DFT results

## Al7O3(PO4)5 (C2)
DFT (r2SCAN) results
remark: without LO-TO splitting
highest optical phonon frequency at Γ: 1239 cm^-1

## YTiRuO6 (P21/m)
DFT (r2SCAN) results
remark: without LO-TO splitting
highest optical phonon frequency at Γ: 814 cm^-1